DFT results

| compound | system | functional | remark | adsorption energy (negative if bound) [eV] |
|---|---|---|---|---|
| H2S adsorbed on amorphous SiO2 (OSiMe3: 2.1 nm⁻², OH: 2.1 nm⁻²) | undissociated, 0.69 molecules/nm² | CCSD(T)-corrected RPA+rSE//r²SCAN+rVV10 | not checked against measurements; one small patch, and a learned potential made the glass; the surface is metastable, as it has a lower form | -0.32 |